{"compound": "gaseous CHF2", "system": "name: difluoromethyl radical", "method": "r²SCAN-D4//ωB97X-D3(BJ)", "remark": "this method's mean absolute error is over its lab check's limit", "adiabatic electron affinity [eV]": 0.47}
{"compound": "interstitial H in amorphous In-Ga-Zn-O with an In:Ga:Zn atomic ratio of 2:2:1", "system": "29 sampled electron trap sites, E_F at the CBM", "method": "HSE06 (relaxed in HSE06)", "remark": "a learned potential made the glass", "share of sites whose stable charge is +1 [%]": 97, "share of sites whose stable charge is -1 [%]": 3}
{"compound": "OH⁻ + SnF2(OH) fragmentation channel of gas-phase SnF2(OH)2⁻", "method": "ωB97M-V//ωB97X-D3(BJ)", "remark": "not checked against measurements", "dissociation energy at 0 K [eV]": 3.70}
{"compound": "Al1 Rh1", "space_group": "Pm-3m", "method": "PBEsol on rescaled r²SCAN geometries", "remark": "not checked against measurements", "bulk ballistic conductance per area at 300 K (along [011]) [×10¹⁵ S/m²]": 0.423}
{"compound": "Si3Ge (P-4m2) with B on 4.17% of the Si sites (1.5×10²¹ cm⁻³)", "system": "ordered alloy, periodic array of neutral dopants, site beside 4 Si, at the undoped r2SCAN lattice, site symmetry -42m, no spin-orbit coupling", "method": "TASK on r²SCAN geometries", "remark": "not checked against measurements; another form is close in energy, and other methods may prefer it", "shift of the valence band edge on doping (aligned at the host's cores) [eV]": 0.159, "spectral weight kept by the valence band edge [%]": 99, "share of the valence band edge on B [%]": 3.6, "shift of the conduction band edge on doping (aligned at the host's cores) [eV]": 0.051, "spectral weight kept by the conduction band edge [%]": 99, "share of the conduction band edge on B [%]": 0.0}
{"compound": "non-crystalline In–Ga–Zn oxide with [In]:[Ga]:[Zn] = 1:3:2", "system": "O atom (bonded to 2 In and 1 Ga at 1.82 to 2.10 Å), quenched structure 1, no defects", "method": "r²SCAN with semicore states", "remark": "such values missed their lab check; a learned potential made the glass", "quadrupole coupling C_Q of ¹⁷O [MHz]": 5.35}
{"compound": "isolated system of one neutral silicon atom and one neutral germanium atom", "system": "lowest-lying state found, measured from the free-atom dissociation limit", "method": "scalar-relativistic Hartree-Fock", "remark": "not checked against measurements", "interaction energy (0.2 Å apart) [eV]": 8536.3, "interaction energy (0.25 Å apart) [eV]": 5345.7, "interaction energy (0.3 Å apart) [eV]": 3491.1, "interaction energy (0.35 Å apart) [eV]": 2352.8, "interaction energy (0.4 Å apart) [eV]": 1645.8, "interaction energy (0.45 Å apart) [eV]": 1193.9}
{"compound": "InGaZnO4 in a low-density amorphous state at 5.24 g/cm³", "system": "Ga atom (bonded to 4 O; 3.67 Å from the defect) at interstitial H (charge +1; as a hydroxyl; nearest metals Ga at 2.4 Å, Zn at 2.4 Å, In at 3.1 Å, Ga at 3.3 Å and Ga at 3.3 Å)", "method": "r2SCAN meta-GGA", "remark": "not checked against measurements; a learned potential made the glass; without the cell's charged background, about 0.2 eV higher per unit of positive charge; with the core hole its sign may differ", "initial-state Ga 1s binding-energy shift (relative to its element's mean in the defect-free film) [eV]": -0.19, "initial-state Ga 1s binding-energy shift (relative to the same atom without the defect) [eV]": 0.13}
{"compound": "gaseous GaCl3(OMe2)", "system": "name: trichloro(dimethyl ether)gallium", "method": "ωB97M-V without VV10//ωB97X-D3(BJ)", "dipole moment [D]": 5.71}
{"compound": "the gas-phase dissociation CFClBrI⁻ → CFBrI + Cl⁻", "method": "ωB97M-V//ωB97X-D3(BJ)", "remark": "not checked against measurements", "dissociation energy at 0 K [eV]": 1.23}
{"compound": "the reaction RhCp(CO)2* → Rh(CO)2* + (Cp)* on Rh(111) precovered with 1.9 (Cp) per nm²", "system": "1.57 nm² cell", "method": "harmonic transition-state theory on r²SCAN+rVV10//rev-vdW-DF2", "remark": "the same calculation in rev-vdW-DF2 missed its lab check on clean surfaces' barriers; DFT didn't follow the whole path; the slab's lower magnetic state isn't used; may be too fast, as any rise to the separated fragments isn't counted", "log10 of the forward rate constant in s⁻¹ (200 °C)": 3.9, "log10 of the forward rate constant in s⁻¹ (300 °C)": 5.3, "log10 of the forward rate constant in s⁻¹ (400 °C)": 6.3, "log10 of the reaction probability per collision from the gas (300 °C, if the layer doesn't block it)": 0.0}
{"compound": "clean C54-TiSi2(001) surface", "system": "reaction Hf(NMe2)4 → Hf(NMe2)3* + NMe2* (Hf(NMe2)4 = tetrakis(dimethylamido)hafnium) at a full inhibitor layer of aniline (bound by aniline → C6H6N* + H*; 4.5 per nm²), less one molecule per cell,, cell footprint 1.57 nm², gas pressure set to 10 Pa", "method": "transition-state theory on rev-vdW-DF2//r²SCAN+rVV10", "remark": "not checked against measurements; other bonds change too; the slab has a lower form; with estimated vibrations", "log10 of the rate constant of the reaction from the adsorbed state in s⁻¹ (250 °C)": -9.4}
{"compound": "OH-terminated a-HfO2 (6.7 groups/nm²) following O–H* + Ru(C5H4C2H5)2(g) → O–Ru(C5H4C2H5)* + C5H5C2H5(g)", "system": "reaction Ru(EtCp)* + H2 → RuH(EtCp)* + H* (with that H on an atom that held the fragment), 1.19 nm² supercell", "method": "optB88-vdW//r²SCAN+rVV10", "remark": "not checked against measurements; one patch of a glass that a learned potential made; the reference surface relaxed to a lower form", "transition-state energy (relative to the separated reactants) [eV]": 0.62, "reaction energy (from the separated reactants to the adsorbed products) [eV]": 0.59}
{"compound": "Si(100)-(2×1), with one NH2 and one H on each dimer, and every NH2 on the same side of the row", "system": "Cl atom (in Cl2MoO; bonded to Mo; one of 2 alike) of reacted MoO2Cl2 (split into Cl2MoO (on N) and O (on Si)), coverage 0.85 per nm²", "method": "r²SCAN+rVV10", "remark": "other products may be lower", "bond length Cl-Mo [Å]": 2.39, "height above the adsorbate-free surface's top heavy atom [Å]": 1.9}
{"compound": "a-TiO2 with an OH site density of 4.1 sites/nm²", "system": "reaction Hf(OiPr)4 → Hf(OiPr)3* + OiPr* (Hf(OiPr)4 = tetraisopropoxohafnium), 1.46 nm² supercell", "method": "r²SCAN+rVV10", "remark": "one patch of a glass that a learned potential made", "Bader charge of the reacting Ti atom at the transition state [e]": 2.35, "Bader charge of the reacting Hf atom at the transition state [e]": 2.67}
{"compound": "single Al adatom on the adsorbate-free Ti-terminated TiN(111) face", "method": "transition-state theory on rev-vdW-DF2", "remark": "the same calculation in r2SCAN+rVV10 missed its lab check on barriers; the program warned about an electronic state", "rate per path of hopping in the easiest direction (25 °C) [s⁻¹]": 3.9e+09, "rate per path of hopping in the easiest direction (100 °C) [s⁻¹]": 1.6e+10, "rate per path of hopping in the easiest direction (250 °C) [s⁻¹]": 7.7e+10, "rate per path of hopping in the easiest direction (400 °C) [s⁻¹]": 1.9e+11}
{"compound": "monoclinic ZrO2", "space_group": "P21/c", "system": "Ti migration by the interstitial mechanism, path: the lowest for long-range travel along one line, charge +4", "method": "r2SCAN meta-GGA", "remark": "a rival form or path lies close; not checked against measurements", "lowest principal value of the saddle's elastic dipole less the ground state's orientation average (positive if it expands the crystal) [eV]": -7.8, "middle principal value of the saddle's elastic dipole less the ground state's orientation average (positive if it expands the crystal) [eV]": 11.7, "highest principal value of the saddle's elastic dipole less the ground state's orientation average (positive if it expands the crystal) [eV]": 22.7}
{"compound": "first transition state in the aqueous cleavage of the Si-O bond of Si(C2H5)(OH)2-OSiH3 (a cluster model of a low-k film or a silane's monolayer) by acid hydrolysis with H3O⁺", "system": "3 further explicit waters, etchant at 1 mol/L, associative path; at this point: Si-O forms and 2 H transfers", "method": "B3LYP-D4/C-PCM", "Si-O distance (bond to the leaving group) [Å]": 1.813, "magnitude of the imaginary frequency [cm-1]": 368, "Si-O distance (forming bond) [Å]": 2.069, "angle between the forming bond and the bond to the leaving group [degrees]": 175}
{"compound": "B in place of one Co atom 0.1 Å below the Co/Si-terminated CoSi(100) surface", "method": "r²SCAN+rVV10 on rescaled rev-vdW-DF2 geometries", "remark": "the same calculation in rev-vdW-DF2 missed its lab check on pure metals; the slab may have a lower magnetic state", "segregation energy (from the like site 4.3 Å deep, negative if this site is favored) [eV]": -2.29}
{"compound": "non-crystalline In–Ga–Zn oxide with [In]:[Ga]:[Zn] = 1:1:2", "system": "H atom (of a hydroxyl; nearest O at 1.002 and 1.61 Å; its O has Zn at 1.98 Å (which has 5 O), Zn at 2.05 Å (4 O), In at 2.33 Å (6 O)) at interstitial H (charge +1; as a hydroxyl; nearest metals Zn at 2.2 Å, Zn at 2.4 Å, Zn at 2.5 Å, Ga at 2.5 Å and In at 2.7 Å)", "method": "HSE06 on r²SCAN geometries", "remark": "such values missed their lab check, which had only other elements; a learned potential made the glass", "quadrupole coupling C_Q of ²H [MHz]": 0.186, "field-gradient asymmetry η": 0.03}
{"compound": "hydroxylated α-Al2O3(0001) slab bearing 15.3 bridging OH per square nanometer of surface", "system": "band of the Al-O stretch of OH bonded to two Al (one mode per cell) at the reacting site after the step O-H* + MoF6 → O-MoF5* + HF, cell area 1.4 nm²", "method": "rev-vdW-DF2", "remark": "the product may have lower forms", "mean length of the stretching bonds [Å]": 1.810}
{"compound": "surface reaction CHOH* → HCO* + H* on the Al-terminated γ-TiAl(110) surface", "method": "RPBE//rev-vdW-DF2", "remark": "not checked against measurements", "reaction energy (each species adsorbed separately) [eV]": -1.03}
{"compound": "Al-terminated CsCl-type NiAl(100) under a thin melt-quenched TaN layer", "system": "44 atoms/nm² layer, averaged over 2 samples, 131 Å² surface cell", "method": "PBEsol + Boltzmann transport", "remark": "the same calculation in r2SCAN missed its lab check on pure metals; a learned potential made the layer", "diffuseness 1 - p of electron scattering (share of drift momentum lost, 0 if specular)": 0.768, "added resistivity times thickness per surface of a thick film [μΩ cm nm]": 8.80}
{"compound": "Au", "space_group": "Fm-3m", "system": "exchange of a solute Zn atom with a neighboring Au vacancy, jump distance 2.92 Å, fractional displacement (0, 0.5, 0.5)", "method": "LAK + a wind-force scattering model", "remark": "the same calculation in r2SCAN missed its lab check", "electron-wind coefficient K, the wind's effective charge times the resistivity (negative if pushed along the electron flow) (current along the jump) [μΩ cm]": -118}
{"compound": "shorted capacitor of polar (Pca21) Hf0.5Zr0.5O2 (001) on W(110) and under Mo(110)", "system": "8 cation planes thick, ordered alloy, bcc W and bcc Mo strained to fit the film, abrupt single-domain model, polarization counted from cubic fluorite", "method": "RPBE on r²SCAN+rVV10 geometries", "remark": "not checked against measurements", "energy difference between the polarities (polarized up minus down) [J/m²]": 0.20}
{"compound": "gas-phase reaction Hf(CH3O)3Cp + Si(NH2)4 → Hf(NHSi(NH2)3)(CH3O)3 + CpH", "system": "second reactant: a molecular model of an amino group; surface modeled: silicon nitride", "method": "PW6B95-D3(BJ)//ωB97X-D3(BJ)", "remark": "not checked against measurements; the new group bends back onto the metal, which a surface may not allow", "reaction enthalpy at 298 K [kJ/mol]": 36.8}
{"compound": "N2 on Al-terminated RuAl(100)", "method": "detailed balance with unit sticking on r²SCAN+rVV10//rev-vdW-DF2", "remark": "the same calculation in rev-vdW-DF2 missed its lab check on binding energies", "log10 of the desorption rate constant in s⁻¹ (200 °C)": 9.9, "log10 of the desorption rate constant in s⁻¹ (300 °C)": 11.1, "log10 of the desorption rate constant in s⁻¹ (400 °C)": 12.0}
{"compound": "gaseous SiCl2(NCO)", "system": "name: dichloro(isocyanato)silicon", "method": "ωB97M-V//ωB97X-D3(BJ)", "Si 3p share of the orbital emptied by vertical ionization [%]": 33, "Si 3s share of the orbital emptied by vertical ionization [%]": 25, "Cl 3p share of the orbital emptied by vertical ionization [%]": 25, "N 2p share of the orbital emptied by vertical ionization [%]": 6, "share of the orbital emptied by vertical ionization that lies outside the free atoms' occupied shells [%]": 4, "root-mean-square radius of the orbital emptied by vertical ionization [Å]": 1.9}
{"compound": "ZnMe2 adsorbed on amorphous SiO2 with 4.1 OH per nm²", "system": "molecularly adsorbed at 0.69 per nm²", "method": "r²SCAN+rVV10", "remark": "one small patch, and a learned potential made the glass; the surface is metastable, as it has a lower form", "net Bader charge on the adsorbate [e]": 0.04, "vacuum level shift on adsorption [eV]": 0.26}
{"compound": "HfZrO4", "space_group": "P21", "system": "C on Hf's site, an ordered alloy, with the pure elements as reservoirs", "method": "rev-vdW-DF2 with HSE06 band edges", "remark": "not checked against measurements", "formation energy with Fermi level in mid gap [eV]": 8.84, "most stable charge with Fermi level in mid gap [e]": 0.00}
{"compound": "Si dangling bond (backed by two Si and one O) with added NH2 near the interface of HfO2 on Si(001)", "system": "0.5 Å inside the Si from interface 1, where its top (001) surface meets HfO2", "method": "HISS", "remark": "one site in one model; the site was built around H, so may be tight; a lower structure may be missing; not checked against measurements", "passivation reaction energy (negative if exothermic) exchanging atoms with N2 molecules and H2 molecules (Fermi level at mid-gap of Si) [eV]": -2.73, "passivation reaction energy (negative if exothermic) from NH3, releasing 1/2 H2 (Fermi level at mid-gap of Si) [eV]": -1.50}
{"compound": "amorphous Si3N4 with 4.3 NH2 and 4.3 NH per nm²", "system": "reaction N-H* + Ru(EtCp)(NC4H4) → N-Ru(EtCp)* + pyrrole (Ru(EtCp)(NC4H4) = (ethylcyclopentadienyl)(pyrrolyl)ruthenium) at a full inhibitor layer of acetylacetone (enol) (bound by Hacac + NH2* → C5H7O2* + NH3; 3.4 per nm²), less one molecule per cell,, 1.16 nm² cell, gas at 10 Pa", "method": "transition-state theory on ωB97M-V//r²SCAN+rVV10", "remark": "not checked against measurements; its edge-sharing tetrahedra may be unusually reactive; one patch of a glass that a learned potential made; the slab has a lower form; with estimated vibrations", "log10 of the net rate per site in s⁻¹, ignoring competing reactions (150 °C)": -23.4, "log10 of the net rate per site in s⁻¹, ignoring competing reactions (250 °C)": -19.3, "log10 of the net rate per site in s⁻¹, ignoring competing reactions (350 °C)": -16.5}